PET-MAD-S 1.6 (machine-learned potential) gives ordered Mg₀.₅Zn₀.₅Se (P-4m2, No. 115) an E_mix (ref. ZnSe and MgSe, both F-43m) of 16.47 meV per atom.